{"formula": "AlB3N2P2", "sg": "Cm", "case": "sheet, 2 layers", "xc": "PBE+D3(BJ)", "⟨dNN⟩ [Å]": 1.614, "z_max − z_min of the atomic positions [Å]": 9.471, "mean interlayer spacing ⟨d⟩ [Å]": 6.086}